| compound | system | theory | remark | result |
|---|---|---|---|---|
| a-InGaZnO₄ at a low density of 5.24 g/cm³ | H atom (neighbours Ga at 1.62 Å (which has 3 O), Zn at 1.81 Å (3 O); nearest O at 2.68 and 2.83 Å) at an O vacancy holding one H (charge 0; as H on metal; the missing O was bonded to 2 Ga and 1 Zn; nearest metals Zn at 1.8 Å, Ga at 2.0 Å, Ga at 2.8 Å, Ga at 3.7 Å and Ga at 4.0 Å) | DFT (r2SCAN) | a learned potential made the glass; this form is never the stable one in HSE06 | s-like net spin within the atom's PAW radius 0.002 electrons |
| amorphous In-Ga-Zn-O (In:Ga:Zn = 4:2:3) | In atom (neighbours O at 2.11, 2.12, 2.13, 2.18, 2.19 and 2.36 Å; nearest metal Zn at 3.12 Å; 7.28 Å from the defect) at an O vacancy holding one H (charge 0; as H on metal; the missing O was bonded to 1 In, 1 Ga and 1 Zn; nearest metals Ga at 2.1 Å, Zn at 2.2 Å, In at 2.5 Å, Zn at 3.0 Å and Zn at 3.5 Å) | HSE06 on r²SCAN geometries | a learned potential made the glass; it may ionize in a larger cell; this form is never the stable one in HSE06 | s-like net spin within the atom's PAW radius 0.002 electrons; α minus β p-electron population in the atom's PAW sphere 0.001 electrons; d component of the site-projected spin magnetisation (PAW sphere) 0.000 electrons |